Relaxed structures from a DFT study of C on Si's site at the C core of the Frank partial of vacancy type in SiC (P63mc)

They can include metastable forms and reference structures, such as a clean host or a free molecule. Learned potentials proposed many of the starting structures, and made any amorphous part.

The defect in the dipole's cell (C361Si359), relaxed in r2SCAN:
720
Lattice="15.9459 -19.0004 0.0069 16.0182 19.0004 0.1043 0 0 12.3107" pbc="T T T"
C 15.934 -9.071 0.032
Si 19.473 -8.436 0.049
C 21.252 -9 0.052
C 14.193 -6.481 0.052
C 19.48 -6.548 0.073
Si 15.98 -5.927 0.07
Si 21.235 -5.868 0.076
C 16.027 -4.058 0.107
C 21.251 -4.001 0.096
C 10.708 -3.741 0.069
Si 17.789 -3.437 0.112
Si 12.5 -3.288 0.11
C 9.011 2.84 0.121
Si 21.249 3.992 0.148
C 10.688 5.598 0.115
Si 7.118 5.739 0.066
C 16.01 5.928 0.124
C 21.276 5.854 0.107
Si 12.457 6.368 0.119
Si 17.77 6.572 0.116
C 7.127 7.647 0.064
C 12.468 8.247 0.097
C 17.768 8.464 0.091
Si 10.659 8.675 0.087
Si 15.99 9.076 0.091
C 10.663 10.557 0.065
C 17.862 -1.564 0.153
C 12.463 -1.421 0.198
Si 16.119 -0.933 0.164
Si 21.355 -0.914 0.153
C 10.982 -0.789 0.243
C 16.126 0.931 0.196
Si 14.391 1.548 0.209
Si 19.539 1.552 0.225
C 14.297 3.406 0.163
C 19.493 3.423 0.158
Si 10.731 3.744 0.151
Si 16.033 4.055 0.154
C 11.06 0.739 0.29
C 21.276 0.916 0.306
Si 9.254 0.998 0.385
Si 6.375 0.23 1.216
C 4.504 -0.355 1.345
C 25.256 0.461 1.345
C 8.024 -3.299 1.407
C 2.632 -2.899 1.442
Si 4.464 -2.302 1.416
Si 0.79 0.324 1.423
C 16.782 -16.752 1.468
C 18.617 -14.2 1.519
C 13.232 -14.035 1.5
Si 15.03 -13.486 1.512
Si 20.406 -13.52 1.547
C 15.041 -11.568 1.542
C 9.731 -11.095 1.518
Si 13.285 -10.819 1.536
C 7.946 -8.382 1.502
Si 11.515 -8.143 1.54
C 6.174 -5.663 1.476
Si 7.982 -5.211 1.462
Si 24.226 -1.105 1.539
C 30.892 -0.306 1.536
Si 27.184 0.532 1.478
C 6.356 2.283 1.477
Si 2.664 2.878 1.468
C 20.4 -11.59 1.574
Si 18.607 -10.996 1.561
C 18.597 -9.096 1.581
C 13.265 -8.927 1.555
C 23.924 -8.753 1.601
Si 16.829 -8.455 1.578
Si 22.118 -8.309 1.596
C 16.843 -6.566 1.605
C 22.117 -6.44 1.611
C 11.519 -6.263 1.559
Si 18.608 -5.937 1.615
Si 13.333 -5.815 1.586
Si 23.865 -5.714 1.601
C 18.643 -4.064 1.644
C 13.385 -3.958 1.628
C 23.843 -3.894 1.598
Si 15.17 -3.413 1.645
Si 20.393 -3.406 1.643
Si 9.854 -2.991 1.567
Si 25.496 -2.979 1.592
C 29.109 -2.934 1.566
C 10.102 -1.156 1.637
C 27.364 2.522 1.562
Si 29.186 3.028 1.574
Si 8.047 3.293 1.629
Si 23.877 3.803 1.577
C 8.031 5.206 1.615
C 23.932 5.65 1.588
Si 25.753 6.007 1.601
Si 9.777 6.088 1.647
Si 20.415 6.512 1.643
C 9.797 7.973 1.628
Si 7.982 8.368 1.605
C 15.122 8.418 1.635
C 20.418 8.395 1.621
Si 23.995 8.728 1.609
Si 13.328 8.937 1.631
Si 18.655 9.079 1.625
C 13.319 10.837 1.607
C 18.643 10.979 1.606
Si 11.51 11.294 1.602
Si 22.207 11.424 1.602
Si 16.859 11.633 1.603
C 11.496 13.21 1.589
C 16.843 13.556 1.582
Si 13.217 14.086 1.58
Si 18.642 14.176 1.575
Si 14.972 16.755 1.553
C 15.234 -1.549 1.68
C 20.485 -1.544 1.685
Si 13.492 -0.908 1.709
Si 18.724 -0.937 1.694
Si 16.958 1.562 1.734
C 11.67 3.282 1.683
C 16.896 3.439 1.697
C 22.092 3.361 1.691
Si 13.405 3.973 1.692
Si 18.642 4.056 1.692
C 13.367 5.828 1.662
C 18.641 5.933 1.659
Si 15.123 6.53 1.659
C 13.57 0.928 1.758
C 18.695 0.928 1.753
Si 11.823 1.464 1.792
Si 22.166 1.515 1.884
C 8.83 -0.079 1.996
C 7.323 -0.574 2.583
Si 24.477 1.276 2.831
Si 7.195 -2.511 2.897
Si 3.571 0.307 2.914
C 14.04 -16.691 3.003
Si 15.873 -16.097 3.012
C 15.912 -14.171 3.046
Si 12.381 -13.294 3.044
Si 8.849 -7.843 3.04
C 8.835 -5.944 3.019
Si 5.318 -4.942 3.006
C 5.355 -2.998 2.965
C 1.721 -0.324 2.952
C 28.058 -0.269 3.039
C 3.588 2.238 2.997
Si 5.407 2.906 3.023
Si 17.712 -13.555 3.061
C 17.716 -11.636 3.093
C 12.383 -11.38 3.071
Si 15.941 -10.966 3.087
Si 21.264 -10.889 3.121
Si 10.637 -10.564 3.061
C 15.933 -9.07 3.109
C 21.252 -9 3.13
C 10.6 -8.673 3.072
Si 14.176 -8.358 3.099
Si 19.473 -8.436 3.127
Si 24.798 -8.046 3.141
C 14.191 -6.477 3.124
C 24.799 -6.174 3.139
Si 15.978 -5.925 3.145
Si 10.66 -5.559 3.092
Si 26.521 -5.271 3.135
C 10.707 -3.691 3.138
Si 22.989 -3.319 3.137
C 26.492 -3.341 3.128
Si 28.157 -2.335 3.1
C 23.152 -1.422 3.111
Si 29.96 0.356 3.071
C 24.697 3.095 3.094
Si 26.543 3.327 3.111
C 5.383 4.868 3.078
C 26.601 5.25 3.135
Si 7.119 5.738 3.142
Si 23.074 6.333 3.139
C 7.127 7.647 3.141
C 23.077 8.208 3.146
C 10.663 10.557 3.143
C 21.306 10.852 3.142
C 15.974 10.98 3.146
Si 14.174 11.55 3.142
Si 19.54 11.59 3.141
C 14.148 13.492 3.122
C 19.532 13.51 3.118
Si 15.93 14.188 3.117
C 15.904 16.117 3.095
Si 17.73 16.752 3.083
C 19.48 -6.547 3.15
Si 21.235 -5.868 3.153
C 16.023 -4.054 3.18
C 21.251 -4.001 3.173
Si 17.788 -3.436 3.187
Si 12.549 -3.327 3.185
C 17.856 -1.563 3.223
Si 16.11 -0.935 3.23
Si 21.355 -0.915 3.229
C 8.99 2.848 3.194
C 14.291 3.407 3.239
C 19.492 3.422 3.235
Si 10.734 3.722 3.223
Si 21.248 3.992 3.226
Si 16.03 4.055 3.231
C 10.693 5.586 3.189
C 16.009 5.928 3.202
C 21.276 5.853 3.184
Si 12.457 6.366 3.196
Si 17.77 6.571 3.193
C 12.468 8.246 3.174
C 17.768 8.464 3.168
Si 10.66 8.675 3.164
Si 21.322 8.961 3.155
Si 15.991 9.076 3.168
C 12.7 -1.507 3.276
Si 10.998 -0.868 3.27
C 16.122 0.93 3.271
Si 14.386 1.548 3.287
Si 19.539 1.551 3.302
C 11.053 0.916 3.373
C 21.275 0.916 3.384
Si 9.234 1.005 3.456
Si 6.366 0.234 4.294
C 4.498 -0.355 4.418
C 25.255 0.46 4.423
C 16.782 -16.752 4.545
Si 7.971 -5.221 4.54
C 7.999 -3.318 4.485
C 2.631 -2.9 4.52
Si 4.462 -2.303 4.493
Si 0.79 0.324 4.5
Si 2.665 2.878 4.545
C 18.617 -14.2 4.596
C 13.232 -14.035 4.577
Si 15.031 -13.486 4.59
Si 20.406 -13.52 4.624
C 15.041 -11.567 4.62
C 9.73 -11.094 4.596
Si 18.607 -10.996 4.639
Si 13.285 -10.817 4.613
C 13.265 -8.923 4.632
C 7.946 -8.381 4.579
Si 11.513 -8.139 4.616
C 11.517 -6.255 4.634
C 6.166 -5.671 4.554
C 29.109 -2.935 4.643
Si 24.225 -1.105 4.617
C 30.892 -0.306 4.613
Si 27.184 0.532 4.555
C 6.351 2.283 4.554
C 27.364 2.522 4.639
Si 14.972 16.754 4.631
C 20.4 -11.59 4.651
C 18.597 -9.096 4.659
C 23.925 -8.754 4.678
Si 16.828 -8.454 4.655
Si 22.118 -8.31 4.674
C 16.841 -6.564 4.681
C 22.117 -6.441 4.689
Si 18.607 -5.936 4.692
Si 13.337 -5.826 4.67
Si 23.865 -5.714 4.679
C 18.642 -4.063 4.72
C 13.396 -3.979 4.718
C 23.842 -3.893 4.676
Si 15.18 -3.415 4.729
Si 20.392 -3.405 4.72
Si 9.817 -3.01 4.681
Si 25.495 -2.979 4.67
Si 29.186 3.028 4.652
Si 8.041 3.298 4.706
Si 23.877 3.802 4.655
C 8.031 5.209 4.693
C 23.932 5.649 4.666
C 13.372 5.837 4.741
C 18.64 5.932 4.736
Si 25.753 6.007 4.679
Si 9.78 6.084 4.721
Si 15.125 6.534 4.737
Si 20.414 6.511 4.721
C 9.798 7.97 4.704
Si 7.983 8.366 4.682
C 15.123 8.42 4.712
C 20.418 8.394 4.699
Si 23.994 8.729 4.686
Si 13.329 8.937 4.708
Si 18.655 9.079 4.703
C 13.319 10.837 4.685
C 18.643 10.978 4.683
Si 11.51 11.294 4.679
Si 22.203 11.42 4.679
Si 16.859 11.633 4.681
C 11.496 13.21 4.667
C 16.843 13.556 4.659
Si 13.217 14.086 4.658
Si 18.641 14.175 4.652
C 15.276 -1.552 4.779
C 20.483 -1.544 4.76
Si 13.551 -0.914 4.807
Si 18.722 -0.938 4.769
C 13.572 0.926 4.839
C 18.694 0.927 4.83
Si 16.957 1.56 4.81
C 11.68 3.313 4.781
C 16.894 3.437 4.773
C 22.092 3.36 4.769
Si 13.409 3.985 4.774
Si 18.64 4.055 4.769
C 9.948 -1.178 4.857
Si 11.832 1.499 4.888
Si 22.165 1.515 4.962
C 8.769 -0.073 5.111
C 7.287 -0.561 5.679
Si 24.477 1.276 5.909
C 5.348 -3.001 6.044
Si 7.183 -2.51 5.976
C 1.719 -0.324 6.029
Si 3.568 0.306 5.992
C 14.04 -16.691 6.081
Si 15.873 -16.097 6.09
C 15.913 -14.171 6.124
Si 17.712 -13.555 6.139
Si 12.381 -13.293 6.121
C 12.383 -11.379 6.148
Si 10.637 -10.563 6.138
C 10.601 -8.671 6.149
Si 8.848 -7.843 6.118
C 8.833 -5.944 6.097
Si 5.314 -4.945 6.084
C 28.058 -0.269 6.117
Si 29.96 0.356 6.149
C 3.587 2.237 6.075
Si 5.405 2.907 6.102
C 17.716 -11.636 6.171
Si 15.942 -10.967 6.165
Si 21.265 -10.889 6.199
C 15.934 -9.071 6.187
C 21.252 -9 6.207
Si 14.177 -8.361 6.179
Si 19.472 -8.435 6.204
Si 24.798 -8.046 6.218
C 14.194 -6.484 6.207
C 19.478 -6.546 6.228
C 24.799 -6.174 6.216
Si 15.98 -5.927 6.225
Si 21.234 -5.867 6.231
Si 10.66 -5.564 6.175
Si 26.521 -5.272 6.212
C 10.707 -3.699 6.227
Si 22.988 -3.319 6.214
C 26.492 -3.341 6.206
Si 28.157 -2.335 6.177
C 23.149 -1.422 6.189
C 24.697 3.095 6.172
Si 26.543 3.328 6.189
C 5.383 4.869 6.155
C 26.601 5.251 6.213
Si 7.12 5.739 6.22
Si 23.074 6.333 6.217
C 7.127 7.647 6.219
C 23.077 8.208 6.224
C 17.769 8.464 6.247
Si 10.66 8.674 6.242
Si 21.321 8.96 6.234
Si 15.991 9.077 6.246
C 10.662 10.557 6.22
C 21.305 10.85 6.221
C 15.975 10.981 6.224
Si 14.174 11.55 6.22
Si 19.539 11.589 6.219
C 14.148 13.492 6.2
C 19.53 13.509 6.196
Si 15.93 14.187 6.195
C 15.904 16.117 6.172
Si 17.73 16.751 6.16
C 16.028 -4.057 6.262
C 21.249 -4 6.251
Si 17.792 -3.437 6.267
Si 12.548 -3.334 6.262
C 17.871 -1.564 6.308
C 12.691 -1.51 6.346
Si 16.132 -0.935 6.319
Si 21.351 -0.915 6.308
C 8.989 2.857 6.273
C 14.294 3.409 6.319
C 19.491 3.421 6.313
Si 10.734 3.737 6.309
Si 21.248 3.991 6.303
Si 16.032 4.055 6.31
C 10.69 5.596 6.271
C 16.011 5.929 6.279
C 21.275 5.853 6.262
Si 12.458 6.369 6.275
Si 17.77 6.572 6.272
C 12.468 8.248 6.252
Si 10.98 -0.878 6.395
C 16.127 0.93 6.351
Si 19.537 1.55 6.38
Si 14.392 1.55 6.365
C 11.042 0.909 6.451
C 21.274 0.915 6.461
Si 9.223 1.018 6.547
Si 6.354 0.235 7.374
C 4.493 -0.355 7.498
C 25.256 0.46 7.501
C 16.783 -16.753 7.623
C 6.167 -5.669 7.631
Si 7.971 -5.217 7.617
C 7.999 -3.311 7.563
C 2.63 -2.9 7.599
Si 4.46 -2.304 7.572
Si 0.79 0.324 7.579
Si 27.184 0.532 7.633
C 6.349 2.284 7.632
Si 2.665 2.878 7.623
C 18.617 -14.201 7.674
C 13.232 -14.035 7.655
Si 15.031 -13.486 7.667
Si 20.406 -13.52 7.702
C 15.041 -11.567 7.698
C 20.401 -11.59 7.729
C 9.73 -11.094 7.673
Si 18.607 -10.996 7.717
Si 13.285 -10.817 7.692
C 18.597 -9.096 7.737
C 13.265 -8.924 7.712
Si 16.828 -8.454 7.733
C 7.946 -8.38 7.657
Si 11.513 -8.139 7.695
C 11.518 -6.255 7.715
Si 13.338 -5.826 7.75
Si 25.495 -2.979 7.747
C 29.11 -2.935 7.721
Si 24.225 -1.105 7.694
C 30.893 -0.306 7.691
C 27.364 2.522 7.717
Si 29.186 3.028 7.729
Si 23.877 3.802 7.733
C 23.932 5.649 7.744
C 11.495 13.21 7.744
C 16.842 13.556 7.738
Si 13.217 14.086 7.736
Si 18.64 14.175 7.731
Si 14.972 16.754 7.709
C 23.924 -8.754 7.756
Si 22.118 -8.309 7.751
C 16.841 -6.564 7.762
C 22.117 -6.44 7.766
Si 18.607 -5.936 7.771
Si 23.864 -5.714 7.756
C 18.642 -4.063 7.802
C 13.397 -3.979 7.797
C 23.842 -3.893 7.753
Si 15.18 -3.415 7.808
Si 20.392 -3.405 7.8
Si 9.816 -3.007 7.78
C 20.483 -1.544 7.843
Si 8.04 3.299 7.788
C 22.092 3.36 7.846
Si 18.641 4.056 7.848
C 8.031 5.21 7.774
C 13.371 5.837 7.819
C 18.641 5.932 7.814
Si 25.753 6.007 7.756
Si 9.779 6.087 7.803
Si 15.125 6.534 7.814
Si 20.415 6.511 7.799
C 9.798 7.972 7.784
Si 7.982 8.367 7.761
C 15.123 8.42 7.79
C 20.418 8.394 7.778
Si 23.995 8.729 7.764
Si 13.329 8.937 7.787
Si 18.655 9.079 7.781
C 13.319 10.838 7.763
C 18.643 10.978 7.762
Si 11.51 11.294 7.757
Si 22.203 11.421 7.757
Si 16.858 11.633 7.759
C 15.276 -1.552 7.856
Si 13.551 -0.913 7.88
Si 18.723 -0.938 7.855
C 13.571 0.926 7.912
C 18.695 0.927 7.91
Si 16.958 1.56 7.891
C 11.68 3.312 7.862
C 16.895 3.437 7.853
Si 13.41 3.985 7.853
C 9.947 -1.178 8.004
Si 11.83 1.497 7.964
Si 22.165 1.515 8.039
C 8.765 -0.065 8.195
C 7.283 -0.548 8.763
Si 24.477 1.276 8.987
C 5.352 -2.997 9.123
Si 7.188 -2.498 9.057
C 1.72 -0.324 9.108
Si 3.569 0.306 9.072
C 14.04 -16.691 9.159
Si 15.873 -16.097 9.168
C 15.913 -14.171 9.201
Si 17.712 -13.555 9.217
Si 12.381 -13.294 9.199
C 17.716 -11.636 9.248
C 12.383 -11.38 9.226
Si 15.941 -10.966 9.242
Si 10.637 -10.564 9.215
C 10.6 -8.673 9.226
Si 8.849 -7.841 9.196
C 8.837 -5.939 9.174
Si 5.317 -4.94 9.162
C 28.058 -0.269 9.194
Si 29.96 0.356 9.227
C 3.588 2.237 9.154
Si 5.406 2.906 9.181
C 24.697 3.095 9.25
C 5.383 4.868 9.234
Si 17.73 16.751 9.239
Si 21.264 -10.889 9.277
C 15.934 -9.07 9.265
C 21.252 -9 9.285
Si 14.176 -8.359 9.259
Si 19.473 -8.436 9.282
Si 24.798 -8.046 9.296
C 14.192 -6.478 9.29
C 19.48 -6.547 9.306
C 24.799 -6.174 9.294
Si 15.979 -5.925 9.305
Si 21.235 -5.868 9.309
Si 10.663 -5.558 9.258
Si 26.521 -5.271 9.29
C 16.023 -4.054 9.345
C 21.251 -4.001 9.329
C 10.713 -3.688 9.318
Si 17.788 -3.437 9.348
Si 12.552 -3.328 9.34
Si 22.989 -3.319 9.292
C 26.492 -3.34 9.283
Si 28.157 -2.335 9.255
C 23.152 -1.422 9.267
Si 26.543 3.327 9.266
C 26.601 5.25 9.29
Si 7.119 5.738 9.3
C 21.276 5.853 9.34
Si 23.074 6.333 9.295
Si 17.77 6.571 9.349
C 7.127 7.647 9.298
C 12.468 8.247 9.33
C 23.077 8.208 9.301
C 17.768 8.464 9.325
Si 10.66 8.675 9.32
Si 21.322 8.962 9.312
Si 15.991 9.077 9.324
C 10.663 10.558 9.298
C 21.306 10.854 9.3
C 15.974 10.98 9.302
Si 14.174 11.55 9.298
Si 19.54 11.59 9.297
C 14.148 13.492 9.278
C 19.532 13.511 9.275
Si 15.929 14.188 9.273
C 15.904 16.117 9.251
C 17.857 -1.564 9.393
C 12.702 -1.506 9.418
Si 16.111 -0.935 9.408
Si 21.355 -0.915 9.386
C 16.123 0.929 9.431
Si 14.389 1.548 9.442
C 8.991 2.851 9.354
C 14.293 3.407 9.397
C 19.493 3.422 9.391
Si 10.735 3.728 9.392
Si 21.248 3.992 9.381
Si 16.031 4.055 9.388
C 10.691 5.591 9.352
C 16.01 5.928 9.357
Si 12.457 6.367 9.353
Si 11.003 -0.873 9.523
C 11.048 0.912 9.53
C 21.276 0.916 9.539
Si 19.539 1.551 9.458
Si 9.232 1.008 9.634
Si 6.36 0.233 10.456
C 8.028 -3.281 10.641
C 4.499 -0.356 10.579
C 25.256 0.46 10.578
C 16.782 -16.752 10.701
C 13.232 -14.035 10.732
Si 15.031 -13.486 10.745
C 7.947 -8.381 10.733
C 6.177 -5.658 10.708
Si 7.985 -5.202 10.695
C 2.631 -2.899 10.676
Si 4.462 -2.304 10.651
Si 0.79 0.324 10.657
Si 27.184 0.532 10.711
C 6.353 2.283 10.712
Si 2.665 2.878 10.701
C 18.617 -14.201 10.752
Si 20.406 -13.52 10.78
C 15.041 -11.568 10.775
C 20.4 -11.591 10.807
C 9.731 -11.094 10.751
Si 18.607 -10.996 10.794
Si 13.286 -10.819 10.769
C 18.597 -9.097 10.814
C 13.266 -8.927 10.789
C 23.924 -8.753 10.834
Si 16.829 -8.455 10.811
Si 22.118 -8.309 10.829
Si 11.515 -8.144 10.771
C 16.843 -6.566 10.839
C 22.117 -6.44 10.844
C 11.52 -6.265 10.79
Si 18.609 -5.937 10.848
Si 13.334 -5.816 10.833
Si 23.865 -5.714 10.834
C 23.843 -3.894 10.831
Si 25.496 -2.979 10.825
C 29.109 -2.935 10.799
Si 24.226 -1.105 10.773
C 30.893 -0.306 10.769
C 27.364 2.522 10.795
Si 29.186 3.028 10.807
Si 23.877 3.803 10.81
C 23.932 5.65 10.821
Si 25.754 6.007 10.834
Si 7.982 8.368 10.839
Si 23.995 8.729 10.841
C 13.319 10.838 10.841
C 18.643 10.979 10.84
Si 11.51 11.294 10.835
Si 22.209 11.427 10.835
Si 16.859 11.633 10.837
C 11.495 13.21 10.822
C 16.843 13.556 10.815
Si 13.217 14.086 10.813
Si 18.642 14.176 10.809
Si 14.972 16.755 10.786
C 18.643 -4.064 10.878
C 13.384 -3.959 10.888
Si 15.17 -3.413 10.892
Si 20.393 -3.406 10.877
Si 9.85 -2.977 10.895
C 20.485 -1.544 10.919
Si 18.724 -0.937 10.931
Si 8.047 3.294 10.867
C 16.896 3.438 10.93
C 22.092 3.361 10.924
Si 13.408 3.978 10.933
Si 18.642 4.056 10.925
C 8.031 5.206 10.853
C 13.369 5.831 10.897
C 18.641 5.933 10.892
Si 9.777 6.089 10.879
Si 15.124 6.531 10.892
Si 20.415 6.512 10.877
C 9.797 7.974 10.861
C 15.122 8.419 10.868
C 20.418 8.395 10.855
Si 13.328 8.937 10.864
Si 18.655 9.079 10.859
C 15.236 -1.55 10.955
Si 13.496 -0.906 10.982
C 13.571 0.929 10.991
C 18.695 0.928 10.987
Si 16.958 1.562 10.967
C 11.675 3.294 10.951
Si 11.827 1.474 11.054
Si 22.166 1.515 11.117
C 10.068 -1.139 11.244
C 8.815 -0.094 11.284
C 7.308 -0.553 11.838
Si 7.194 -2.495 12.136
Si 24.477 1.276 12.064
C 14.04 -16.691 12.236
Si 15.873 -16.097 12.245
Si 5.32 -4.939 12.24
C 5.356 -2.997 12.2
C 1.721 -0.324 12.186
Si 3.572 0.306 12.151
C 3.588 2.237 12.231
C 15.912 -14.171 12.279
Si 17.712 -13.555 12.294
Si 12.381 -13.294 12.276
C 17.716 -11.636 12.326
C 12.383 -11.38 12.303
Si 15.941 -10.967 12.32
Si 10.637 -10.564 12.293
C 10.6 -8.673 12.304
Si 14.176 -8.36 12.335
Si 8.846 -7.844 12.273
C 8.832 -5.947 12.251
Si 10.662 -5.583 12.327
Si 28.157 -2.335 12.333
C 23.152 -1.422 12.344
C 28.058 -0.269 12.272
Si 29.96 0.356 12.305
Si 5.407 2.906 12.259
C 24.698 3.095 12.327
Si 26.543 3.327 12.344
C 5.383 4.868 12.312
C 15.904 16.118 12.328
Si 17.73 16.752 12.317
Si 21.264 -10.889 12.354
Si 24.798 -8.046 12.374
C 24.799 -6.174 12.372
Si 26.521 -5.271 12.368
Si 22.989 -3.319 12.37
C 26.492 -3.34 12.361
C 26.601 5.25 12.368
Si 23.074 6.334 12.372
C 23.077 8.209 12.378
Si 21.323 8.963 12.389
C 21.308 10.855 12.375
C 15.974 10.98 12.38
Si 14.174 11.55 12.375
Si 19.541 11.591 12.374
C 14.148 13.492 12.355
C 19.534 13.511 12.351
Si 15.93 14.188 12.35
